First-principles data

1. triclinic MgWMo2Se6 in P-1, No. 2: r2SCAN+rVV10 volume 20 Å^3/atom
2. triclinic Cs2EuO2 in P-1, No. 2: r2SCAN meta-GGA magnetization M 1.3 Bohr magnetons per atom
3. monoclinic TiWN3 in C2/m, No. 12: r2SCAN meta-GGA volume 10 Å^3/atom
4. rhombohedral MgGe(OH)6 in R-3, No. 148: HSE06+D3 volume 7 Å^3/atom
5. monoclinic LaYS4 in Pc, No. 7: the learned potential PET-MAD, at its own relaxed structure and not DFT's MLIP-relaxed volume 21.86 Å^3/atom, MLIP formation energy (MLIP-relaxed structures) -2.062 eV atom⁻¹, formation energy with respect to competing phases, with relaxations and energies from the same ML interatomic potential 23 meV atom⁻¹
6. tetragonal Nb2MnB2 in P4/mbm, No. 127: r2SCAN meta-GGA theoretical density 7.57 g/cm^3, energy relative to competing phases 45 meV atom⁻¹, atomisation energy per atom 6.33 eV atom⁻¹, N(EF) 0.60 per eV per atom
7. Y8Si in C2/m: r2SCAN meta-GGA volume 31 Å^3/atom
8. monoclinic LiAg2F6 in C2/c, No. 15: HSEsol max. atomic moment 0.96 μB, saturation magnetisation μ_0M_s 0.00 T, magnetic energy difference ΔE = E_other − EFM (lowest-energy other order) -68 meV per magnetic atom
9. trigonal Fe6InRh5O18 in P-31m, No. 162: r2SCAN+U energy relative to competing phases 40 meV atom⁻¹
10. tetragonal ZrFe3Co8Al4 in I4/mmm, No. 139, (1 1 0) surface plane: r2SCAN meta-GGA E_surf 2.4 J/m²
11. rhombohedral Ga3TiO6 in R-3m, No. 166: r2SCAN+U ΔHf -2.2 eV atom⁻¹
12. monoclinic HfO(NO3)2 in P21/m, No. 11: r2SCAN+rVV10 ΔHf -1.3 eV atom⁻¹